PBEsol (partly with r2SCAN force constants) + T-matrix and Boltzmann transport gives an As-for-O substitution in rutile SnO2 (q = +3, As relaxed into a vacancy–As_i-like complex, phonon–electron scattering omitted, n_def = 1 × 10^20 cm^-3) (remark: the same calculation in r2SCAN missed its lab check on dopants that give free carriers; the defect's scattering is probably a little low) a ⟨τph-def⁻¹⟩ at 1.5 THz (IFC perturbation only) of 71 ns⁻¹, a ⟨τph-def⁻¹⟩ at 2 THz (IFC perturbation only) of 110 ns⁻¹, a ⟨τph-def⁻¹⟩ at 3 THz (IFC perturbation only) of 180 ns⁻¹, a ⟨τph-def⁻¹⟩ at 4 THz (IFC perturbation only) of 180 ns⁻¹, a ⟨τph-def⁻¹⟩ at 6 THz (IFC perturbation only) of 170 ns⁻¹ and a ⟨τph-def⁻¹⟩ at 8 THz (IFC perturbation only) of 200 ns⁻¹.